crystal & symmetry & functional & remark & mixing enthalpy with respect to P-6m2 BN and P-6m2 GaN [meV/atom] \\
\hline
orthorhombic Ga$_{2}$BN$_{3}$ & Amm2 & PET-MAD-S 1.6 (machine-learned potential) & doubtful: it includes the strain energy of another functional's geometry & 83.44 \\